DFT results

[r2SCAN] Σ3(110) twist grain boundary in Mo: boundary energy = 0.7 J/m², excess volume = 0.0591 Å